We ran HSE06 on Pd4Ag(010) (space group No. 71) (7.8 Å slab) and found that its work function φ is 5.0 eV.
We ran GGA-PBEsol on Ba3Ag2Sn2(010) (space group No. 12) (7.4 Å slab) and found that its work function φ is 2.9 eV.
When SrScSb(100) (space group No. 129) (11.3 Å slab) is calculated with r²SCAN, the work function φ is 3.3 eV.
We ran GGA-PBEsol on BaCa2Mg2In2(11-20) (space group No. 166) (10.2 Å slab) and found that its work function φ is 3.3 eV.
When the (110) surface of NiAgAl2 (space group P4/mmm) (8.2 Å film) is calculated with r²SCAN, the work function φ is 4.7 eV.
We ran optPBE-vdW on a (001) film of Pt4NiCu4 (about 7 Å thick (on the ordered crystal's own axes)) and found that its work function φ is 5.3 eV.
When the (11-20) surface of CaPtP (space group P-6m2) (22.1 Å film) is calculated with GGA-PBEsol, the work function φ is 4.1 eV.
We ran r²SCAN on LaScZn2(110) (space group No. 123) (4.9 Å slab) and found that its work function φ is 3.2 eV.